DFT results

According to LDA, perovskite KTaO3 with 6 Nb for Ta in 8 formula units (one quasi-random cell, stress-free) (remark: not checked against measurements) has a ΔE vs. 0.25 KTaO₃ (perovskite) + 0.75 KNbO₃ (perovskite) of 2.7 meV per formula unit.